Computed values

| Formula | Space group | System | Method | Remark | Calculated smallest direct gap [eV] |
|---|---|---|---|---|---|
| ordered Sc0.8Al0.2N | R-3m | under uniaxial strain of +2.4% in the [0001] direction | WC | doubtful: the gap is so narrow that the bands may be crossed or inverted | 1.140 |